Computed values

| Formula | Case | Theory | Remark | Bond dissociation energy (BDE) at 0 K [eV] |
|---|---|---|---|---|
| vapor-phase ZrCl(NH₂) splitting into neutral ZrCl and NH₂ fragments | - | PBE0-D3(BJ)//ωB97X-D3(BJ) | not checked against measurements; a ground state's spin is unsure | 4.34 |
| Ga(OH)₂ + H channel of gas-phase GaH(OH)₂ dissociation | - | ωB97M-V//ωB97X-D3(BJ) | not checked against measurements | 3.37 |
| AlH₂(AsH₃) + H channel of gas-phase AlH₃(AsH₃) dissociation | - | CCSD(T)//ωB97X-D3(BJ) | not checked against measurements | 3.59 |
| the gas-phase dissociation TaMe5 → TaMe4 + CH3 | - | PBE0-D3(BJ)//ωB97X-D3(BJ) | not checked against measurements; a structure keeps a stray imaginary mode | 2.32 |
| gas-phase dissociation GaMe(NMe2) → GaMe + NMe2 | - | r2SCAN-D4//ωB97X-D3(BJ) | not checked against measurements | 1.58 |
| gas-phase dissociation TeH(NHMe) → TeH + NHMe | - | ωB97M-V//ωB97X-D3(BJ) | not checked against measurements | 1.84 |
| vapor-phase ScCl₂(NCO) splitting into neutral ScCl₂ and NCO fragments | - | r2SCAN-D4//ωB97X-D3(BJ) | not checked against measurements | 5.23 |
| vapor-phase AgCl(C₂H₄) splitting into neutral AgCl and C₂H₄ fragments | - | ωB97M-V//ωB97X-D3(BJ) | not checked against measurements | 1.06 |
| Zn(NH₂) + F channel of gas-phase ZnF(NH₂) dissociation | - | r2SCAN-D4//ωB97X-D3(BJ) | not checked against measurements | 5.34 |
| gas-phase reaction Ni(allyl) → Ni + allyl | - | CCSD(T)//ωB97X-D3(BJ) | not checked against measurements | 2.31 |
| the gas-phase dissociation GaCl(OH2) → Ga(OH2) + Cl | - | PBE0-D3(BJ)//ωB97X-D3(BJ) | not checked against measurements | 4.82 |
| Zn(OCH₂CF₃) + Cl channel of gas-phase ZnCl(OCH₂CF₃) dissociation | - | B2GP-PLYP-D3(BJ)//ωB97X-D3(BJ) | not checked against measurements | 4.37 |
| gas-phase dissociation NiH(acac) → Ni(acac) + H | acac: acetylacetonato | ωB97M-V//ωB97X-D3(BJ) | not checked against measurements | 2.37 |
| the gas-phase dissociation GaMeI → GaI + CH3 | - | CCSD(T)//ωB97X-D3(BJ) | not checked against measurements | 0.90 |
| SiBr₃SiBr₂ + Br channel of gas-phase Si₂Br₆ dissociation | parent molecule: hexabromodisilane | ωB97M-V//ωB97X-D3(BJ) | not checked against measurements | 3.75 |
| gas-phase dissociation SiH(NHMe) → SiH + NHMe | - | B2GP-PLYP-D3(BJ)//ωB97X-D3(BJ) | not checked against measurements | 4.29 |